Computed values

| Compound | Symmetry | System | Theory | Remark | Result |
|---|---|---|---|---|---|
| Ni3Si | Pm-3m | Nb migration by the interstitial mechanism | optB86b-vdW on r2SCAN geometries | not checked against measurements; a lower, disordered structure isn't counted | activation energy for migration in three dimensions 1.81 eV; formation energy of the highest transition state for Nb migration, referenced to bulk Nb 5.60 eV |
| gaseous Cr(CO)5(N2) | - | name: pentacarbonyl(dinitrogen)chromium | G0W0@ωB97X-D3(BJ)//ωB97X-D3(BJ) | not checked against measurements | binding energy of occupied level 7, counted from the highest, with levels of like energy grouped 15.7 eV; binding energy of occupied level 8, counted from the highest, with levels of like energy grouped 15.9 eV; binding energy of occupied level 9, counted from the highest, with levels of like energy grouped 16.2 eV; binding energy of occupied level 10, counted from the highest, with levels of like energy grouped 16.8 eV; binding energy of occupied level 11, counted from the highest, with levels of like energy grouped 17.0 eV; binding energy of occupied level 12, counted from the highest, with levels of like energy grouped 18.8 eV |